## AgAuZnSiS4 [I-4], +2% biaxial strain in the (001) plane
DFT-r2SCAN results
remark: doubtful
mh* (harmonic average over directions): 1.046 m0

## orthorhombic Ag2GeS3 [#36], uniaxially strained by -3.6% along [010], zero transverse strain
DFT-r2SCAN results
energy relative to the unstrained structure: 8.239 meV/atom
applied uniaxial stress (σ > 0 for tension): -3.210 GPa

## rhombohedral Mg3CdWO6 [#160]
DFT-r2SCAN results
theoretical Eg: 0.0 eV

## orthorhombic Pt2Al [#62], -2.4% biaxial strain parallel to (010)
DFT-r2SCAN results
lattice parameter a: 5.284 Å
unit-cell edge length b: 4.185 Å
c-axis lattice parameter: 7.751 Å
density: 16.17 g cm⁻³
average nearest-neighbour interatomic distance: 2.532 Å
shortest Al–X distance (X in the first shell): 2.528 Å

## Ni3PtAg5 [Imm2], spins ferromagnetic
DFT-PBEsol results
lattice parameter a: 3.836 Å
unit-cell edge length b: 8.241 Å
c-axis lattice parameter: 8.212 Å
density: 11.65 g cm⁻³
average nearest-neighbour interatomic distance: 2.575 Å

## trigonal Ba3SrGe2O6 [#164], under biaxial strain of +2% in the (10-10) plane, other dimensions fixed
DFT-r2SCAN results
mh* (harmonic average over directions): 1.027 m0
energy relative to the unstrained structure: 6.820 meV/atom
⟨σ∥⟩ (tension positive): 2.763 GPa

## orthorhombic MgZn3STe3 [#38]
DFT-HSE06 results
theoretical Eg: 1.4 eV

## MgZrPdAg [F-43m]
DFT-r2SCAN results
c44: 41.81 GPa
Voigt-Reuss-Hill Poisson ratio ν_VRH: 0.370
longitudinal sound speed in the polycrystalline material: 4.593 km/s
transverse wave speed cT in a polycrystalline solid: 2.084 km/s
Debye temperature from elastic constants: 266.4 K

## Mg2Ag3PdAl4 [P1], +0.8% uniaxial strain along [100]
DFT-PBEsol results
density of states within about 0.2 eV of the Fermi energy: 0.286 states/eV per atom
energy relative to the unstrained structure: 0.403 meV/atom
applied uniaxial stress (σ > 0 for tension): 0.731 GPa

## rhombohedral ZnNiO2 [#160], ↑↑↓↓ spin order
rev-vdW-DF2+U results
magnetization M: 0.0 Bohr magnetons per atom

## tetragonal WIr2Co [#139]
WC results
magnetization M: 0.4 Bohr magnetons per atom

## Ag2MgSiO4 [I-4], at 4 GPa
DFT-HSE06 results
volume per atom: 13 Å3/atom

## monoclinic Ta3SBr7 [#8], uniaxially strained by -3% along [010]
HSE06+D3(BJ) results
theoretical smallest direct gap: 1.666 eV
median photon energy of the optical transitions: 6.491 eV

## monoclinic Ru6Cu2IrCo6 [#8], uniaxially strained by -1.6% along [001]
DFT-r2SCAN results
remark: not the ground state
lattice parameter a: 4.557 Å
unit-cell edge length b: 7.925 Å
c-axis lattice parameter: 10.51 Å
density: 11.30 g cm⁻³
average nearest-neighbour interatomic distance: 2.542 Å
shortest Co–X distance (X in the first shell): 2.517 Å

## orthorhombic ScBiO4 [#65], +0.5% biaxial strain parallel to (010)
DFT-r2SCAN results
volume per atom: 13 Å3/atom

## tetragonal Al5N3Sb2 [#139]
DFT-r2SCAN results
ΔEf: -0.4 eV per atom